With PBEsol, we obtain for the band of the O-H stretch of hydrogen-bonded OH bonded to Si (the higher in wavenumber of 2 such; one mode per cell) at the reacting site before the step O-H* + Hf(NEtMe)4 → O-Hf(NEtMe)3* + HNEtMe on amorphous SiO2 with 4.1 OH per nm² (1.5 nm² cell) (remark: such values missed their lab check in r2SCAN+rVV10; one small patch, and a learned potential made the glass) a harmonic wavenumber of 3364 cm⁻¹.
Calculations on interstitial C in beta-Ga2O3 [C2/m] (charge +4) with r²SCAN yield an average Bader charge of 3 O atoms 1.3 Å from the defect center of -1.27 e, a net Bader charge of one oxygen atom located 2.5 Å from the centre of the defect of -1.30 e, a Ga QTAIM charge (single atom, 2.6 Å from the defect centre, lower-valued of 2 site types there) of 1.90 e, a Ga QTAIM charge (single atom, 2.6 Å from the defect centre, higher-valued of 2 site types there) of 1.96 e, an average Bader charge of 2 Ga atoms 2.7 Å from the defect center of 1.92 e and a net Bader charge of one oxygen atom located 2.9 Å from the centre of the defect of -1.27 e.
With PBEsol, we obtain for wurtzite Al0.75Sc0.25N alloyed with Y at 16.7% of the cation sites ((0001) film at -3% biaxial strain, one quasi-random Al28Sc12Y8N48 cell, lowest unconstrained path found for polarization reversal in 48 formula units) (remark: not checked against measurements) a polarization reversal barrier of 51.2 meV per formula unit.
Calculations on an interstitial F atom in Ta [#229] (under 1 bar each of HF and H2, if no compound forms) with PBEsol on rescaled r2SCAN geometries (remark: not checked against measurements) yield a log₁₀ solubility of F (F/host atomic ratio) at 100 °C of -23.9, a log₁₀ solubility of F (F/host atomic ratio) at 400 °C of -15.0 and a log₁₀ solubility of F (F/host atomic ratio) at 800 °C of -10.7.
With ωB97X-D3(BJ), we obtain for gaseous InH(NMe3)⁺ (doublet, cation of: hydrido(trimethylamine)indium) a Hirshfeld charge on In of 0.62 e, a Hirshfeld charge on the terminal H atom bonded to the central In of -0.07 e, a Hirshfeld charge on the trimethylamine ligand of 0.45 e, an unpaired spin population on indium from Hirshfeld analysis of 0.69, a Hirshfeld spin population of the monatomic H ligand on the central In of 0.21 and a Hirshfeld spin population on the trimethylamine ligand of 0.1.
With RPBE on rescaled rev-vdW-DF2 geometries, we obtain for N substituting for one Ni atom at a depth of 0.3 Å in Ni/Si-terminated NiSi(111) (axes b < a < c, N relaxes off the site) (remark: the same calculation in rev-vdW-DF2 missed its lab check on pure metals) a N-for-Ni substitutional energy with μ(N) = E(NH3, gas) − (3/2)E(H2, gas) and μ(Ni) = E(FM bulk Ni) per atom of 1.46 eV and a segregation energy relative to the equivalent site 4.0 Å below the surface (negative if this site is favored) of -1.38 eV.
With r2SCAN-D4//PBE0-D3(BJ), we obtain for gaseous Ni(dmap)2 (dmap: 1-dimethylamino-2-propoxide) (remark: a ground state's spin is unsure) an energy of the triplet relative to the singlet of 21.7 kJ/mol.
Calculations on Pt2Al3 [#164] (0.2 at.% excess Pt) with r2SCAN + dilute-defect thermodynamics (remark: this method missed its lab check on diffusion in compounds; a lower path may exist) yield a total effective activation energy Q for diffusion perpendicular to the c axis by the Al antisite/vacancy defect pair at 300 °C, sum of formation and migration terms of 9.70 eV and a Q_2V,eff (⟂ c, 300 °C), E_f,2V + E_m,2V of 5.06 eV.
With PBEsol, we obtain for the C11b MoSi2 (112)[1-10] symmetric tilt GB with Si on Mo sites (1.22 solute atoms per nm²) (remark: not checked against measurements) a segregation energy from the same sort of site in bulk MoSi2 (negative if bound) at the most stable site of -2.52 eV.
Calculations on an O atom (bonded to 1 Ga and 2 Zn; 2.37 Å from the defect) at an O vacancy holding one H (charge +1; as H on metal; the missing O was bonded to 2 Ga and 2 Zn; nearest metals Zn at 1.8 Å, Zn at 2.0 Å, Ga at 2.5 Å, Zn at 3.0 Å and Ga at 3.0 Å) in amorphous oxide of Ga and Zn in the atomic ratio 1:1 with LAK on r2SCAN geometries (remark: such values missed their lab check; a learned potential made the glass) yield a ¹⁷O quadrupolar coupling constant C_Q of 5.36 MHz.
With ωB97M-V//ωB97X-D3(BJ), we obtain for the homogeneous gas reaction in which Ru(CO)4 oxidatively adds CH3OH to afford RuH(CH3O)(CO)4 an Eckart κ(T) for the highest transition state at T = 100 °C of 4.4, an Eckart κ(T) for the highest transition state at T = 200 °C of 2.3, an Eckart κ(T) for the highest transition state at T = 300 °C of 1.8 and an Eckart κ(T) for the highest transition state at T = 400 °C of 1.5.
With r2SCAN+rVV10, we obtain for the ligand transfer F* + Sn(acac)2 → acac* + SnF(acac), which hands acac to a top Al atom (originally bonded to 4 F and 2 O) on amorphous form of AlOF (1.39 nm² cell) (remark: one site of one small amorphous model; the product has a lower form; the starting site has a lower form) an O-Al distance of the newly formed bond in the product of 1.81 Å.
Calculations on Mo in place of one Si atom in the top plane of the Ru/Si-terminated CsCl-type RuSi(110) surface with rev-vdW-DF2 (remark: this method missed its lab check on pure metals) yield a substitutional formation energy E_form (Mo supplied by solid molybdenum, Si removed to solid silicon) of 1.87 eV and a segregation energy relative to the equivalent site 4.2 Å below the surface (negative if this site is favored) of -0.27 eV.
With ωB97M-V//ωB97X-D3(BJ), we obtain for the electron-induced loss of a singly charged bromine cation from gas-phase AsOBr leaving neutral AsO and 2 free electrons (remark: not checked against measurements) a reaction threshold energy from thermochemistry at 0 K of 14.47 eV.
With r²SCAN, we obtain for titanium solute at the Σ11[1-10](113) symmetrical tilt grain boundary in face-centered cubic iridium (substituting on the most compressed Ir site, one solute atom per 0.86 nm²) (remark: this method missed its lab check) a solute segregation energy, referenced to a substitutional site in bulk Ir (negative values favour segregation) of 0.04 eV.
Calculations on an O vacancy near the interface of amorphous SiO2 on one-layer MoS2 (2.7 Å into the amorphous SiO2 from interface 1, at a site bonded to 2 Si, Fermi level at the VBM of monolayer MoS2, against O2 molecules) with HISS (remark: one site in one model; not converged with the cell's size; not checked against measurements) yield an E_form(q = +2) of 5.77 eV.